a parallel bilayer of SnSe2 on ZrSe2 in AbC BcA stacking, sites lettered from the bottom, anions in capitals, strained to a common lattice by optB86b-vdW (remark: not checked against measurements; sensitive to the choice of valence shells) -> energy difference ΔE from the AbC AbC configuration 23.04 meV per unit cell, vertical separation between the closest atomic planes of neighboring layers 3.095 Å
parallel bilayer of HfSe2 on ZrSe2 in AbC CaB stacking, stacking order: bottom → top, anions: uppercase, in-plane lattices: strained to match by rev-vdW-DF2 (remark: not checked against measurements; sensitive to the choice of valence shells) -> energy difference ΔE from the AbC AbC configuration 89.80 meV per unit cell, vertical separation between the closest atomic planes of neighboring layers 3.598 Å
a parallel bilayer of HfS2 on ZrS2 in AbC BcA stacking, sites lettered from the bottom, anions in capitals, strained to a common lattice by rev-vdW-DF2 (remark: not checked against measurements; sensitive to the choice of valence shells) -> energy difference ΔE from the AbC AbC configuration 27.92 meV per unit cell, vertical separation between the closest atomic planes of neighboring layers 3.081 Å
a parallel bilayer of ZrSe2 in AbC BcA stacking, sites lettered from the bottom, anions in capitals by LDA (remark: not checked against measurements; rough, as the gap is nearly or fully closed) -> energy difference ΔE from the AbC AbC configuration 56.84 meV per unit cell, vertical separation between the closest atomic planes of neighboring layers 3.043 Å, ω_shear (rigid layers) 6.4 cm⁻¹, out-of-plane rigid-layer mode frequency 32.1 cm⁻¹
parallel bilayer of HfSe2 midway between AbC AbC and AbC BcA stacking, registry given bottom first, anions in caps by rev-vdW-DF2 (remark: not checked against measurements; sensitive to the choice of valence shells) -> energy difference ΔE from the AbC AbC configuration 31.52 meV per unit cell, vertical separation between the closest atomic planes of neighboring layers 3.200 Å
parallel bilayer of PtS2 on HfS2 with its upper layer shifted 7/12 of the cell's long diagonal from AbC CaB stacking, sites lettered from the bottom, anions in capitals, strained to a common lattice, AbC AbC is at 1/3 by r2SCAN+rVV10 (remark: not checked against measurements) -> energy difference ΔE from the AbC AbC configuration 24.81 meV per unit cell, vertical separation between the closest atomic planes of neighboring layers 3.129 Å, electrostatic potential step Δφ across the slab (vacuum above minus below) -24.9 mV
2L SnSe₂ with parallel AbC BcA stacking, registry given bottom first, anions in caps by HSE06-D3(BJ) on r2SCAN+rVV10 geometries (remark: not checked against measurements; sensitive to the layer spacing, which this method didn't relax) -> energy difference ΔE from the AbC AbC configuration 31.36 meV per unit cell
parallel bilayer of PtSe2 on HfSe2 in AbC CaB stacking, stacking order: bottom → top, anions: uppercase, in-plane lattices: strained to match by rev-vdW-DF2 (remark: not checked against measurements; sensitive to the choice of valence shells) -> energy difference ΔE from the AbC AbC configuration 99.97 meV per unit cell, vertical separation between the closest atomic planes of neighboring layers 3.651 Å
parallel bilayer of PtSe2 on SnS2 in AbC CaB stacking, stacking order: bottom → top, anions: uppercase, in-plane lattices: strained to match by optB86b-vdW (remark: not checked against measurements; sensitive to the choice of valence shells) -> energy difference ΔE from the AbC AbC configuration 98.59 meV per unit cell, vertical separation between the closest atomic planes of neighboring layers 3.702 Å
a parallel bilayer of SnS2 in AbC CaB stacking, sites lettered from the bottom, anions in capitals by rev-vdW-DF2 (remark: not checked against measurements; sensitive to the choice of valence shells) -> energy difference ΔE from the AbC AbC configuration 83.07 meV per unit cell, vertical separation between the closest atomic planes of neighboring layers 3.682 Å
parallel bilayer of PtSe2 on HfS2 in AbC CaB stacking, stacking order: bottom → top, anions: uppercase, in-plane lattices: strained to match by HSE06-D3(BJ) on r2SCAN+rVV10 geometries (remark: not checked against measurements; sensitive to the layer spacing, which this method didn't relax) -> energy difference ΔE from the AbC AbC configuration 137.40 meV per unit cell
a parallel bilayer of SnS2 on ZrS2 in AbC CaB stacking, sites lettered from the bottom, anions in capitals, strained to a common lattice by LDA (remark: not checked against measurements) -> energy difference ΔE from the AbC AbC configuration 75.86 meV per unit cell, vertical separation between the closest atomic planes of neighboring layers 3.443 Å, electrostatic potential step Δφ across the slab (vacuum above minus below) 179.2 mV